Simulation summary

[r2SCAN+rVV10] TaNbP2 (P-6m2), at 16 GPa: average DOS within approximately ±0.2 eV of the Fermi level = 0.139 states/eV per atom
[WC] orthorhombic NbPSe (Immm, #71): average DOS within approximately ±0.2 eV of the Fermi level = 0.473 states/eV per atom
[DFT-PBE] rhombohedral Ga5SbP2As4 (R3, #146): average DOS within approximately ±0.4 eV of the Fermi level = 0.181 states/eV per atom
[DFT-PBEsol] orthorhombic TiLaNO2 (Pmma, #51): m_h* (harmonic average over directions) = 0.424 m_e
[DFT-PBEsol] orthorhombic Nb2ZrHfO8 (Pmm2, #25), -0.5% biaxial strain parallel to (001): computed band gap = 0.00 eV
[PBE+D3(BJ)] monoclinic BiSbSe3 (C2/m, #12): formation energy per atom = -0.28 eV per atom
[vdW-DF-C09] cubic TiSrO3 (Pm-3m, #221): min. optical phonon freq. at Γ (imag. as negative) = -28.85 cm^-1
[DFT (LDA)] orthorhombic PbBaO3, uniaxial [100] strain of -1.5%: electron effective mass = 0.49 m_e